First-principles data

When Sr2PdPt3Ge4 (P-4m2, #115) is calculated with r2SCAN, the density of states at the Fermi level is 0.43 per eV per atom.

We ran r2SCAN on ScPd6Te (P4/mmm, #123) (remark: metallic, and in good metals electrons carry most of the heat) and found that its K/G is 3.00, its P-wave velocity VP is 4.56 km/s, its transverse acoustic velocity is 2.19 km/s, its average speed of sound is 2.46 km/s, its T_Debye is 290 K and its theoretical minimum κL is 0.78 W m⁻¹ K⁻¹.

We ran r2SCAN on ScPt3Al2 (P63/mmc, #194) and found that its mean Sc Bader volume is 10.4 Å3, its mean Pt Bader volume is 24.7 Å3 and its mean Al Bader volume is 5.7 Å3.

We ran r2SCAN on YScOSe2 (P4/nmm) and found that its valence-band separation Ev1 − Ev2 is 0.00 eV.

When MnRh5In4 (P4/mmm, #123) is calculated with r2SCAN, the magnetic moment at the Mn site is 4.04 μB.

When NaIn3F6 (Fm-3m) is calculated with HSE06, the calculated energy gap is 4.06 eV.

We ran r2SCAN+rVV10 on C6H5AlO6P2 (P21/c, #14) and found that its electron effective mass along [010] is 5.0 m0, its electron effective mass along a direction 8° from the reciprocal axis c* is 5.5 m0 and its electron effective mass along a direction 8° from [100] is 14 m0.

When Sc6As2S (C2/m, #12) is calculated with r2SCAN, the magnetic moment per atom is 0.00 μB/atom.